Calculated properties

Calculations on an oxygen vacancy defect next to an oxygen vacancy defect (v_O–v_O) in θ-aluminium oxide (C2/m) (charge -1, spin 1/2, on the O site with 3 Al at a mean 1.83 Å and the O site with 3 Al at a mean 1.79 Å, about C1 symmetry, nucleus: Al with 3 O at 1.79 to 1.84 Å, 3.15 Å from the atom with the most spin) with HSE (remark: the isotropic part lacks core polarization) yield a principal ²⁷Al hyperfine coupling of smallest magnitude of 316 MHz, a ²⁷Al principal hyperfine constant Aii (middle in magnitude) of 322 MHz and a largest-magnitude principal component of A(²⁷Al) of 370 MHz.
Calculations on an O atom (bonded to 1 In and 2 Ga at 1.85 to 2.11 Å) in amorphous indium gallium oxide with an atomic In:Ga ratio of 1:1 (melt-quench model no. 8, without defects) with HSE06 on r2SCAN geometries (remark: such values missed their lab check; a learned potential made the glass) yield a nuclear quadrupole coupling constant C_Q of ¹⁷O of 6.42 MHz.
With r²SCAN, we obtain for an O atom (of a hydroxyl; neighbours Zn at 2.05 Å (which has 4 O), Zn at 2.15 Å (4 O), In at 2.30 Å (5 O); H at 0.970 Å; 0.97 Å from the defect) at interstitial H (charge -1; as a hydroxyl; nearest metals Zn at 2.6 Å, Zn at 2.7 Å, Ga at 2.7 Å, In at 2.8 Å and Ga at 2.9 Å) in amorphous phase of In-Ga-Zn-O with 1:3:2 cation stoichiometry (remark: such values missed their lab check; a learned potential made the glass; metals trap two of the electrons, and in HSE06 such forms are almost never as stable as charge +1) a nuclear quadrupole coupling constant C_Q of ¹⁷O of -5.18 MHz and a ηQ of 0.46.
With LDA, we obtain for wurtzite ZnS doped with 41.7% Mg on the cation sites (σ = 0, single SQS configuration, Zn₂₈Mg₂₀S₄₈) (remark: not checked against measurements) an ε⊥(0) relative to c at fixed strain of 7.73, a static relative permittivity εr along c at constant strain of 8.20, an ε∞,⊥ of 5.23 and an ε∞,∥ of 5.33.
Calculations on the gas-phase SiH₂(CH₃)₂···BH₃ adduct formed prior to ligand exchange to SiH₃CH₃ and BH₂CH₃ (S = 0) with ωB97X-D3(BJ) yield a B–C separation for the bond created by the reaction of 3.18 Å and a B-C Mayer bond order (bond formed by the reaction) of 0.00.
With HSE, we obtain for a substitutional arsenic atom next to a substitutional antimony atom (As_Ge–Sb_Ge) in alpha-germanium (lowest-energy configuration for each charge state) (remark: the pair may not be bound) a shift of the defect formation energy on -1.5% hydrostatic volume change, q = +2, Fermi level pinned at the valence band maximum of 108 meV, a shift of the defect formation energy on +1.5% hydrostatic volume change, q = +2, Fermi level pinned at the valence band maximum of -104 meV, an E_f(ε) − E_f(0) for charge state q = +2 with EF at the VBM, biaxial strain ε = -2% in the (001) plane, most favorable orientation of 386 meV, an E_f(ε) − E_f(0) for charge state q = +2 with EF at the VBM, biaxial strain ε = +2% in the (001) plane, most favorable orientation of 170 meV, a strain-induced shift in formation energy for the lowest-energy defect orientation, uniaxial stress along [110], -1% strain, q = +2, EF = E_VBM of 180 meV and a strain-induced shift in formation energy for the lowest-energy defect orientation, uniaxial stress along [110], +1% strain, q = +2, EF = E_VBM of 40 meV.
With GGA-PBEsol, we obtain for wz-AlN with Hf and compensating vacancies on 6.25% and 2.08% of the cation lattice sites, respectively (-2% biaxially strained (0001) film, disorder represented by a single Al₄₄Hf₃N₄₈ SQS, concerted polarization flip through the flat-layered hexagonal structure) (remark: the same calculation in r2SCAN+rVV10 missed its lab check; real films switch at far lower fields) an ideal coercive field from the steepest point of the switching energy profile, forward of 36.3 MV/cm and a homogeneous-switching coercive field from the path's steepest slope, backward of 36.2 MV/cm.
Calculations on NH(ads) → H(ads) + N(ads) on Mo(321) at 14.4 nm⁻² NH precoverage (in-plane cell area 1.11 nm²) with RPBE//rev-vdW-DF2 (remark: not checked against measurements; the layer rearranges into a higher form than its reference, and a lower one may exist; the search may have missed a lower arrangement of the layer) yield a ΔE_rxn (species adsorbed separately) of -0.55 eV.